First-principles data

When CePd2In (space group Fm-3m, no. 225) is calculated with optPBE-vdW (remark: doubtful: the cell is unstable against strain in DFT), the Hill shear modulus is 7.07 GPa, the aggregate Young's modulus Y (VRH) is 20.69 GPa, the elastic stiffness coefficient c11 is 130.7 GPa, the elastic stiffness coefficient c12 is 73.54 GPa, the elastic stiffness coefficient c44 is 1.23 GPa and the Poisson's ratio (Voigt–Reuss–Hill average) is 0.463.
When xenon (Xe) (space group P6_3/mmc, no. 194) is calculated with LDA (VWN), the electron effective mass is 0.44 m_e.